Computed values

Q: What does RPBE give for a Co self-adatom on Co(0001) in the presence of 0.25 ML I (remark: the added element's arrangement is assumed)?
A: The distance to the nearest Co atom (at its lowest site) is 2.30 Å, the height above the clean surface's outermost atom (at its lowest site) is -0.45 Å, the Bader charge (at its lowest site) is 0.28 e and the magnitude of its Hirshfeld spin moment (at its lowest site) is 1.93 μB.